First-principles data

La2Y3LiS8 in P1 | MACE-MPA-0 (machine-learned potential) | K_0 63 GPa
InAuTi in F4̄3m | PET-OMAD-S (machine-learned potential) | K_0 121 GPa
InZn₂PN₄ in I4̄ | PET-OMAD-S (machine-learned potential) | K_0 170 GPa
InCoIrSc in F4̄3m | HSE06 | K_0 170 GPa
CuNiLa₂Ge₂ in P6̄m2 | PET-OMat-S (machine-learned potential) | K_0 77 GPa
Al₂Co in Fm3̄m | optB88-vdW | K_0 117 GPa
Si₂SeS₃ in C2 | PET-OMAD-S+D3(BJ) (machine-learned potential) | K_0 30 GPa
SrBa₅O₂S₄ in C2/m | PBEsol | K_0 53 GPa
GaPt₃Ba₂ in Pmm2 | HSE06 | K_0 67 GPa
Rb2MgSiS4 in I-42m | PBEsol | K_0 27 GPa
MgYScAl in F-43m | PBEsol | K_0 62 GPa
RhMo₄ in R3̄m | MACE-MPA-0 (machine-learned potential) | K_0 273 GPa
Cu2Al2TeSeS2 in P1 | PBEsol | K_0 76 GPa
Au₂MgS₄ in I4₁/a | PBEsol | K_0 72 GPa
HgAgPS₄ in Pc | PBEsol | K_0 35 GPa
Au₅Ti in P6̄2m | PBEsol | K_0 175 GPa